RS-DDH run on HfS3 (P21/m), In substituting for S (site 1 of 3), 4.17% In (remark: doubtful: the step to a band edge, which was taken from another method's bands, may not hold here) finished: calculated gap between filled and empty levels = 0.000 eV
WC run on As5Ga2In3 (No. 5), Sn-on-As substitution (site 2 of 3), 1 of 15 replaced finished: calculated gap between filled and empty levels = 0.000 eV